Calculated properties

With transition-state theory on optB88-vdW//r2SCAN+rVV10, we obtain for the reaction RuO4 → RuO4* (in which the surface's Si-N bond parts) at a full inhibitor layer of butylamine (bound by BuNH2 → C4H11N*; 1.7 per nm²), less one molecule per cell, on amorphous Si3N4 with 4.3 NH2 and 4.3 NH per nm² (1.16 nm² cell, gas at 10 Pa) (remark: not checked against measurements; a lower path may exist; from a constrained structure, not a true saddle; its edge-sharing tetrahedra may be unusually reactive; one patch of a glass that a learned potential made; the adsorbed precursor is ionized, so this holds only at about one per cell; the slab has a lower form; with estimated vibrations) a log10 of the rate constant of the reaction from the adsorbed state in s⁻¹ (250 °C) of -13.0.

Calculations on HF adsorbed on the bare (111) surface of Ge in a (2×2) adatom plus rest-atom reconstruction (molecular adsorbate, areal density 0.60 nm⁻²) with HSE06-D3//r2SCAN+rVV10 (remark: the same calculation in r2SCAN+rVV10 missed its lab check) yield an adsorption energy (negative if bound) of -0.31 eV.

With TASK on r2SCAN+rVV10 geometries, we obtain for 2H-WS2 (P63/mmc) with Nb on 3.12% of the W sites (5.7×10²⁰ cm⁻³) (bulk layered crystal, periodic array of neutral dopants, at the undoped r2SCAN+rVV10 lattice, no spin-orbit coupling) (remark: not checked against measurements) a Fermi level below the valence band edge (undoped host with as many holes in rigid bands) of 0.371 eV and a density of states at the Fermi level (undoped host with as many holes in rigid bands) of 2.5e+21 per eV per cm³.

Calculations on TiO2:Lu (rutile, 2 Lu_Ti + 1 V_O in 12 f.u.) (lowest-energy configuration found, zero stress, space group Pm) with r2SCAN+rVV10 (remark: not checked against measurements; the rutile cell can't hold a distortion that may lower it) yield a mean bond length of Lu of 2.169 Å, a shortest bond of Lu of 2.133 Å, an effective coordination number of Lu of 6, a largest displacement of Lu from its ideal site of 0.14 Å, a mean bond length of Ti of 1.922 Å and a shortest bond of Ti of 1.744 Å.

With ωB97M-V//ωB97X-D3(BJ), we obtain for gaseous Rh(CH3NC(CH3)NCH2)(CO)2 a ground-state spin multiplicity of 2.

Calculations on 6-layer MoS2 with AbA BcB AbA BcB AbA BcB stacking (sites labeled bottom to top, uppercase for anions and lowercase for cations) with rev-vdW-DF2 (remark: not checked against measurements) yield a valence band maximum relative to the vacuum above of -5.540 eV and a conduction band minimum relative to the vacuum above of -4.618 eV.

With r2SCAN+rVV10, we obtain for the removal of one surface atom as NiBr2(g) on Br-adsorbed NiSi(010) (14.2 atoms/nm² on the bare surface, Pnma setting with b shortest) (1.13 nm² supercell) (remark: not checked against measurements; a rebuilt layer, which a real surface needn't reach; an upper bound; the starting surface has a lower form) a removal energy (at the easiest site found, with any ligands taken from the surface) of 2.67 eV.

With rev-vdW-DF2, we obtain for the reaction Pt(CH2CHCH2)* → Pt(CH2CHCH)* + H* on Si-terminated PtSi(011) (axes b < a < c) (remark: the barrier may be too low, as DFT didn't follow the whole path) a C-H distance in the transition state (breaking bond) of 1.65 Å, a magnitude of the transition state's imaginary frequency (rigid slab) of 760 cm-1, a net Bader charge on the adsorbate in the transition state of -1.00 e and a zero-point correction to the forward barrier of -0.14 eV.

Calculations on the reaction P-O + HF → P-F + H-O of one molecule with one P-O bond in phosphosilicate glass (PSG) with P:Si = 1:8 (Si32P4O74 model) (for one 1.58 Å P–O bond chosen for a low-energy transition state, attacked P bonded to 4 O, leaving O bonded to 1 P and 1 Si with a bond angle of 137°) with r2SCAN+rVV10 (remark: barely checked against measurements; the glass is a bond-switching model; other bonds change too; probably about 0.2 eV too low, to judge by coupled cluster on molecules; the highest of 2 saddles; the H passes by way of another atom; a higher saddle may lie on the way) yield a transition-state energy (relative to the free gas and the empty glass) of 0.56 eV and an activation barrier (from the molecule's lowest state beside the bond) of 1.36 eV.

With r2SCAN-D4/SMD//B3LYP-D4, we obtain for the reaction Ga(OH)2(H2O)-NHGa(OH)2(H2O) + HO2⁻ (aq, Ga-N cleavage, anion O-O bond kept, GaN cluster model) (3 extra explicit H2O, [etchant] = 1 M, incoming ligand coordinates to the metal first) (remark: this method missed its lab check; the metal has fewer neighbors than in many solids, so may react far more easily than its film; the metal may hold too few waters; ωB97M-V's barriers on metals are below measured ones; forms with a further bridge, which can be much lower, were left out) a Gibbs energy barrier at 25 °C (largest rise from the reactants or any minimum reached first) of 65.9 kJ/mol and a log10 of the Eyring rate per bond in s⁻¹ (25 °C, 1 mol/L of etchant) of 1.2.

With DFT-r2SCAN, we obtain for an O atom (bonded to 1 In and 3 Zn at 1.93 to 2.11 Å) in amorphous 1:3:6 indium-gallium-zinc oxide (quenched structure 1, no defects) (remark: such values missed their lab check; a learned potential made the glass) a quadrupole coupling C_Q of ¹⁷O of 2.28 MHz and a field-gradient asymmetry η of 0.37.

Calculations on tetrakis(dimethylamido)hafnium adsorbed on a full inhibitor layer of aniline (bound by aniline + OH* → C6H6N* + H2O; 2.7 per nm²) on a-TiO2 slab with 4.1 surface OH per nm² (cell footprint 1.46 nm², gas pressure set to 10 Pa) with transition-state theory on HSE06-D3(BJ)//r2SCAN+rVV10 (remark: not checked against measurements; one patch of a glass that a learned potential made; with estimated vibrations) yield a log10 of the equilibrium fractional coverage by the intact molecule, ignoring reactions (250 °C) of 0.0.

Calculations on the reaction O-SiH3* + N2H4 → O-SiH2(NHNH2)* + H2 (co-reactant's ligand exchange; following O-H* + SiH3(NiPr2) → O-SiH3* + HNiPr2; the grafted Si is bonded to one O of the surface) on α-cristobalite SiO2(101) with 4.9 Q3 silanols (single Si-OH) per nm² (1.63 nm² supercell) with ωB97M-V//r2SCAN+rVV10 (remark: r2SCAN+rVV10 missed its lab check on barriers; a higher saddle may lie on the way) yield an activation barrier (from the adsorbed state) of 1.54 eV, a transition-state energy (relative to the separated reactants) of 0.69 eV and a reverse barrier (from the adsorbed products) of 1.58 eV.

With DD-PBE0, we obtain for interstitial O2 in a-InGaZnO with In:Ga:Zn = 1:1:4 (at a site next to a void, relaxing in charge state 0 to triplet O2 with one O–Zn bond of 2.48 Å and the other O not bonded to any metal, Fermi level at the CBM, relative to O2 gas) (remark: a learned potential made the glass; not checked against measurements, and a related check on crystals missed; without dispersion; one site in one model) a formation energy (charge 0) of 1.02 eV, a formation energy (charge -1) of -0.02 eV and a formation energy (charge -2) of -0.88 eV.

With DFT-HSE06, we obtain for Se-site P in free-standing InSe single layer (remark: a lower bound, as the guest's own compounds aren't counted; not checked against measurements) a formation energy when neutral (In-rich, with P from black P) of 0.76 eV and a formation energy when neutral (Se-rich, with P from black P) of 2.05 eV.

With HSE06 on r2SCAN geometries, we obtain for an In atom (bonded to 5 O; 3.56 Å from the defect) at an O vacancy holding two H (charge +2; as one H on metal and a hydroxyl; the missing O was bonded to 3 In; nearest metals In at 2.1 Å, In at 2.2 Å, In at 2.9 Å, Zn at 3.5 Å and In at 3.6 Å) in amorphous In-Zn oxide (In:Zn = 1:5) (remark: such values missed their lab check, which had only other elements; a learned potential made the glass; the sign means little, as η is near 1) a quadrupole coupling C_Q of ¹¹⁵In of -163 MHz.

With DFT-r2SCAN, we obtain for an O atom (bonded to 2 In and 1 Zn; 3.81 Å from the defect) at an O vacancy (charge 0; the missing O was bonded to 2 In, 1 Ga and 1 Zn; nearest metals Ga at 2.0 Å, Zn at 2.5 Å, In at 2.6 Å, In at 2.9 Å and Zn at 3.3 Å) in low-density amorphous InGaZnO4 (4.75 g/cm³) (remark: not checked against measurements; a learned potential made the glass; with the core hole its sign may differ) an initial-state O 1s binding-energy shift (relative to its element's mean in the defect-free film) of 0.00 eV and an initial-state O 1s binding-energy shift (relative to the same atom without the defect) of 0.14 eV.

With r2SCAN+rVV10, we obtain for the etch step *Ga + *NH2 + HCl(g) → *Ga-Cl + NH3(g) (HCl turning NH2 into NH3; once the site has reacted with 2 HCl) on bare GaN(10-10) (0.99 nm² cell) a calculated gap of the thin slab with its surface states (before the step) of 2.04 eV and a calculated gap of the thin slab with its surface states (after the step, with any gaseous product gone) of 2.04 eV.

With DFT-r2SCAN, we obtain for the Si–S complex (Si_As–S_As) in GaAs (charge 0, Cs symmetry, atom: the defect's S, with 4 Ga as neighbours) a single-atom (Einstein) wavenumber (stiffest axis, with all other atoms held) of 244 cm-1, a single-atom (Einstein) wavenumber (middle axis, with all other atoms held) of 237 cm-1 and a single-atom (Einstein) wavenumber (softest axis, with all other atoms held) of 224 cm-1.

Calculations on dissociative electron attachment to gas-phase InBrI yielding I⁻ and InBr with ωB97M-V//ωB97X-D3(BJ) (remark: not checked against measurements) yield a thermochemical threshold energy at 0 K of -2.10 eV.

Calculations on a free-standing Hf0.5Zr0.5O2 slab (parent phase: tetragonal P42/nmc, orientation: (101), cation layers: 5) (indexed with a = 3.6 Å, b = 3.6 Å, c = 5.2 Å, alternating Hf/Zr layers, coverage of 4 H2O per 45 Å² surface cell on each side) with LDA on r2SCAN+rVV10 geometries (remark: not checked against measurements; it may have no barrier to the lower form; only metastable) yield an energy relative to the bulk monoclinic (P21/c) phase and free H2O at 0 K of -101.1 meV per cation.

Calculations on the loss of one Cl atom from adsorbed BH2Cl to the Co(0001) surface, leaving BH2* and Cl* with optB88-vdW//rev-vdW-DF2 (remark: not checked against measurements) yield a reaction energy (each species adsorbed separately) of -0.29 eV.

With detailed balance with unit sticking on RPBE//rev-vdW-DF2, we obtain for the SiCl2 adsorbate on Mo(110) (remark: the same calculation in rev-vdW-DF2 missed its lab check on binding energies) a log10 of the desorption rate constant in s⁻¹ (200 °C) of -4.8, a log10 of the desorption rate constant in s⁻¹ (300 °C) of -1.1 and a log10 of the desorption rate constant in s⁻¹ (400 °C) of 1.5.

Calculations on a freestanding (-111)-oriented monoclinic ZrO2 (P21/c) thin film with a thickness of 2 cation layers (4 × (O → 2 F) per face per cell, cell area 44 Å²) with r2SCAN+rVV10 (remark: not checked against measurements; it may have no barrier to the lower form; only metastable) yield a mean bond length of O bound to 3 cations (at the face with the higher vacuum level) of 2.08 Å, a mean Bader charge of O bound to 3 cations (at the face with the higher vacuum level) of -1.27 e, a mean bond length of O bound to 4 cations (at the face with the higher vacuum level) of 2.16 Å and a mean Bader charge of O bound to 4 cations (at the face with the higher vacuum level) of -1.32 e.

Calculations on the gas-phase dissociation SnCl3(NHMe) → SnCl2(NHMe) + Cl with B2GP-PLYP-D3(BJ)//ωB97X-D3(BJ) (remark: not checked against measurements) yield a bond dissociation energy at 0 K of 3.47 eV.

With r2SCAN+rVV10, we obtain for an O atom (in C8H10O2Ru; bonded to C, and to Ru of the surface; one of 2 alike) of the adsorbed product of the step Ru(dmbd)(CO)3 → Ru(dmbd)(CO)2* + CO* (dmbd = 2,3-dimethylbutadiene) on pristine ruthenium (0001) substrate (adsorbate coverage of 0.99 per nm²) (remark: the product may have lower forms) a bond length O-C of 1.24 Å, a bond length O-Ru (to the surface) of 2.20 Å and a height above the adsorbate-free surface's top heavy atom of 2.2 Å.

With LAK, we obtain for Bi2Rb [Fd-3m, No. 227] (relaxed using the r2SCAN functional) (remark: without dispersion, so weakly bound layers or chains may lie too far apart) a ballistic conductance per area (across the (001) plane) of 0.512 ×10¹⁵ S/m², a ballistic conductance per area (across the (110) plane) of 0.521 ×10¹⁵ S/m² and a ballistic conductance per area (across the (111) plane) of 0.464 ×10¹⁵ S/m².

Calculations on the reaction O-H* + Mo(PhEt)2 → O-Mo(PhEt)(PhEt·H)* (Mo(PhEt)2 = bis(ethylbenzene)molybdenum) at a full inhibitor layer of aniline (bound by aniline + OH* → C6H6N* + H2O; 4.5 per nm²) on a-Al2O3 slab with 7.2 surface OH per nm² (surface cell area 1.11 nm²) with HSE06-D3(BJ)//r2SCAN+rVV10 (remark: not checked against measurements; a structure isn't fully relaxed; a surface atom is drawn up, over an unknown barrier; crowded by its periodic images; from a constrained structure, not a true saddle; one patch of a glass that a learned potential made; the slab has a lower form) yield an activation barrier (from the adsorbed state) of 9.86 eV.

With r2SCAN+rVV10, we obtain for (In, Y)-codoped w-AlN with In on 16.7% and Y on 16.7% of cation sites (zero stress, one Al32In8Y8N48 special quasirandom structure (SQS)) an effective coordination number of N of 3.5 and a mean bond length of N of 1.958 Å.

With PBEsol on HSE06 geometries, we obtain for a substitutional Cu impurity (Cu_C) in C [Fd-3m, No. 227] (charge 0, spin 3/2, about Td symmetry, nucleus: Cu with 4 C at 1.79 Å, part of the defect and with the most spin) (remark: not checked against measurements) a quadrupole coupling eQVzz/h of ⁶³Cu of 0.00 MHz.

Calculations on wurtzite-structure ZnO with 8.33% of its cation sites occupied by Be ((0001) film, -3% epitaxial strain, one Zn44Be4O48 SQS supercell, single-domain state) with DFT (LDA) (remark: not checked against measurements) yield an elastic constant C11 of 236 GPa, an elastic constant C12 of 150 GPa, an elastic constant C13 of 139 GPa, an elastic constant C33 of 314 GPa and an elastic constant C44 of 36 GPa.

Calculations on the dissociation of adsorbed NH2 into adsorbed NH and adsorbed H on the Ru/Si-terminated (110) surface of CsCl-type RuSi with harmonic transition-state theory on optB88-vdW//rev-vdW-DF2 (remark: the same calculation in rev-vdW-DF2 missed its lab check on barriers) yield a log10 of the forward rate constant in s⁻¹ (200 °C) of 2.9, a log10 of the forward rate constant in s⁻¹ (300 °C) of 4.7, a log10 of the forward rate constant in s⁻¹ (400 °C) of 6.0 and a log10 of the backward rate constant in s⁻¹ (300 °C, per site at unit coverages) of 3.7.